- rutile tin dioxide (P42/mnm, tetragonal), fluorine substituting for oxygen (FO), in the growth that favours it most: r2SCAN with HSE06 band edges (remark: further charges may be stable) formation energy (charge +1, Fermi level at VBM) -2.42 eV, formation energy (charge 0, Fermi level at VBM) 0.39 eV